{"compound": "Ca₂SiS₄(001) surface", "space_group": "Fddd", "system": "11.2 Å slab", "method": "HSE03", "calculated band gap [eV]": 3.6}
{"compound": "BaAg₄As₂(001) surface", "space_group": "P4₂/mnm", "system": "6.4 Å slab", "method": "r²SCAN", "calculated band gap [eV]": 0.0}
{"compound": "Bi₂Sb₂S₃Te₃", "space_group": "P2/m", "system": "atomically thin sheet, layer count 1", "method": "r2SCAN+D4", "electron affinity [eV]": 4.9}
{"compound": "Hg₇STe₆", "space_group": "I4̄m2", "system": "neutral antisite Hg on the Te sublattice (site 3 of 3), 28 atoms per supercell", "method": "r²SCAN", "mean outward shift of the defect site's first shell of neighbours [Å]": 0.027, "largest shift of a host atom [Å]": 0.064}
{"compound": "In₅PAsSb₃", "space_group": "Imm2", "system": "neutral vacant In site (site 4 of 5), 30-atom supercell, referenced to the pure elements", "method": "HSE", "remark": "doubtful: it includes the strain energy of another functional's geometry", "defect formation energy [eV]": 3.5}
{"compound": "nevskite (BiSe)", "system": "substitutional Ta impurity at the Bi site (site 1 of 3), substitution level 1/18", "method": "r2SCAN+rVV10", "remark": "doubtful: the moment doesn't fit the electron count, so bands are partly filled on this k-mesh", "calculated gap between filled and empty levels [eV]": 0.000}
{"compound": "Ti₂InN", "space_group": "P6₃/mmc", "system": "substitutional Cd impurity at the In site, substitution level 1/8", "method": "HSE12s", "density of states within about 0.4 eV of the Fermi level [states/eV per atom]": 0.405}
{"compound": "MgY₂Sn₉", "space_group": "P4/mmm", "method": "GGA-PBEsol", "density of states within about 0.4 eV of the Fermi level [states/eV per atom]": 0.483}
{"compound": "Y₃ZnAl₂", "space_group": "P4/mmm", "system": "neutral vacant Zn site, 24 atoms per supercell", "method": "r²SCAN", "mean outward shift of the defect site's first shell of neighbours [Å]": -0.034, "largest shift of a host atom [Å]": 0.035}
{"compound": "tetragonal Nb₄N₃", "system": "substitutional Re impurity at the Nb site (5-fold site), substitution level 1/20", "method": "r2SCAN+SOC", "density of states within about 0.4 eV of the Fermi level [states/eV per atom]": 0.358}
{"compound": "TaNb₂MoGe₈", "space_group": "Pm", "system": "neutral vacant Ge site (site 8 of 8), 24 atoms per supercell", "method": "r²SCAN", "mean outward shift of the defect site's first shell of neighbours [Å]": -0.027, "largest shift of a host atom [Å]": 0.127}
{"compound": "Fe₂Al₃Si", "space_group": "Fd3̄m", "system": "substitutional Ga impurity at the Al site, substitution level 1/12", "method": "PET-OMat-S (machine-learned potential)", "substitution energy [eV]": 0.5}
{"compound": "NbPd₇", "space_group": "I4/mmm", "method": "r²SCAN", "density of states within about 0.2 eV of the Fermi level [states/eV per atom]": 0.461}
{"compound": "KAg₂VO₄(100) surface", "space_group": "I4̄2m", "system": "11.6 Å slab", "method": "HSE", "calculated smallest direct gap [eV]": 2.648}
{"compound": "NpAl₃", "space_group": "Pm3̄m", "system": "neutral vacant Al site, 32-atom cell, Al-rich growth conditions", "method": "PET-OMat-S (machine-learned potential)", "defect formation energy [eV]": 1.8}
{"compound": "IrRh₅Pt₂Al₈", "space_group": "Fmmm", "method": "LDA", "remark": "doubtful: it includes the strain energy of another functional's geometry", "energy of formation [eV/atom]": -1.1}
{"compound": "IrAl₂(001) surface", "space_group": "Cmcm", "system": "12.4 Å slab", "method": "GGA-PBEsol", "density of states within about 0.2 eV of the Fermi level [states/eV per atom]": 0.331}
{"compound": "LaCo₂P₂", "space_group": "P4/nmm", "method": "HSE", "remark": "doubtful: it includes the strain energy of another functional's geometry", "energy of formation [eV/atom]": -0.9}
{"compound": "Ti3C2N", "space_group": "Immm", "system": "(010) surface, 6.4 Å film", "method": "HSE", "work function [eV]": 3.6}
{"compound": "Y6P2Sb3As", "space_group": "Cm", "method": "HSE", "volume [Å³/atom]": 26}
{"compound": "In6Ga2P3As5", "space_group": "P1", "system": "neutral Ga-on-P antisite (next to 2 Ga and 2 In), 32-atom cell, from the pure elements", "method": "HSE", "remark": "doubtful: it includes the strain energy of another functional's geometry", "defect formation energy [eV]": 2.4}
{"compound": "Mg₃Zr₄", "space_group": "P6₃/m", "method": "r²SCAN", "density of states within about 0.4 eV of the Fermi level [states/eV per atom]": 0.813}
{"compound": "RbKCdO₂(110) surface", "space_group": "I4mm", "system": "5.6 Å slab", "method": "SOGGA", "ionization energy [eV]": 3.8}
{"compound": "In3GaN4", "space_group": "P-4m2", "system": "neutral N interstitial, 32-atom cell", "method": "AM05", "net spin moment of the cell [μB]": 1.095, "largest spin moment on one atom [μB]": 0.442}
{"compound": "SrPt₂InSb", "space_group": "P2₁/m", "method": "TM", "density of states within about 0.2 eV of the Fermi level [states/eV per atom]": 0.527}
{"compound": "BaCdOPo(112̄0) surface", "space_group": "P6₃mc", "system": "4.5 Å slab", "method": "r2SCAN+D4", "electron affinity [eV]": 2.3}
{"compound": "Nb₄O₅", "space_group": "P4₂/nmc", "system": "substitutional N impurity at the O site (site 1 of 2), 10% N doping", "method": "GGA-PBEsol", "density of states within about 0.4 eV of the Fermi level [states/eV per atom]": 0.356}
{"compound": "MgHf₄Zr₅(101) surface", "space_group": "P4/mmm", "system": "9.3 Å slab", "method": "SOGGA", "remark": "doubtful: it includes the strain energy of another functional's geometry", "surface energy [J/m2]": 1.9}
{"compound": "LaCo2Ga5", "space_group": "Immm", "method": "r²SCAN", "lattice constant a [Å]": 4.007, "lattice constant b [Å]": 6.832, "lattice constant c [Å]": 9.820, "density [g/cm³]": 7.479, "mean distance to the nearest neighbour [Å]": 2.436, "mean distance from Co to its 7 nearest neighbours [Å]": 2.417}
{"compound": "ScAsO₄", "space_group": "Cmcm", "method": "SevenNet-l3i5 (machine-learned potential)", "volume [Å³/atom]": 13}
{"compound": "WPd12", "space_group": "Im-3", "system": "Au substituting for Pd, 1 in 24", "method": "GGA-PBEsol", "density of states within about 0.4 eV of the Fermi level [states/eV per atom]": 1.045}
{"compound": "Au3Ag4", "space_group": "C2/m", "system": "(100) surface, 12.3 Å film", "method": "HSE", "remark": "doubtful: it includes the strain energy of another functional's geometry", "surface energy [J/m2]": 1.0}